Computed values

Cu2ZrSeS2 (C2/m) was studied in r2SCAN+SOC (remark: The undoped crystal's own electrons and holes change the coefficient by 10 μV/K or more up to 10¹⁸ per cm³ at 600 K and up to 10¹⁹ at 900 K, and the second set's often at heavier doping and lower temperature too. Those values hang on the gap, and on giving electrons and holes the same relaxation time. r2SCAN usually makes a gap too narrow. HSE06 gives these bands a gap of 1.23 eV), where its ni(600 K) equals 1.1e+17 cm⁻³ and its ni(900 K) equals 2.3e+18 cm⁻³.
Ag2CdSiSe4 (I-42m, No. 121) was studied in r2SCAN+SOC (remark: The undoped crystal's own electrons and holes change the coefficient by 10 μV/K or more up to 10¹⁹ per cm³ at 900 K, and the second set's often at heavier doping and lower temperature too. Those values hang on the gap, and on giving electrons and holes the same relaxation time. r2SCAN usually makes a gap too narrow. HSE06 gives these bands a gap of 1.40 eV), where its ni(600 K) equals 1.1e+16 cm⁻³ and its ni(900 K) equals 3.2e+17 cm⁻³.